Simulation summary

According to PET-MAD-S 1.6 (machine-learned potential), GaAl₂N₃ (I4/mmm, tetragonal) (P = 5 GPa) has a volume of 8.5 Å^3/atom.
According to r²SCAN, CaPtAs₂O₈ (C2/m, monoclinic) ((001) in-plane biaxial strain of +2%, no out-of-plane cell relaxation) has an E_strain of 6.053 meV per atom and a mean in-plane stress (negative in compression) of 3.634 GPa.
According to r²SCAN, AlB₄N₅ (R3m, rhombohedral) has a computed band gap E_g of 3.49 eV.
According to r²SCAN, MgPd₂Sb (Immm, orthorhombic) has a volume of 17.1 Å^3/atom.
According to PBEsol, ordered CdS₀.₂Se₀.₈ (I4̄, tetragonal) (remark: doubtful) has a low-frequency dielectric constant of 11.3.
According to LDA, SrHgSi (P6₃/mmc, hexagonal) (under uniaxial strain of +1.6% in the [0001] direction) has an E_strain of 1.250 meV per atom and a uniaxial normal stress (compression negative) of 1.048 GPa.
At the MGGAC level, CsPbSb (P63mc) shows a m_e* of 0.29 m_e.
At the r²SCAN level, In₃BN₂P₂ (Pm, monoclinic) shows a crystal density of 5.485 g cm⁻³, an average nearest-neighbor distance of 1.988 angstrom, a lattice constant a of 5.886 angstrom, a b lattice parameter of 3.556 angstrom, a c lattice constant of 6.440 angstrom and a lattice parameter β (conventional cell) of 90.27 deg.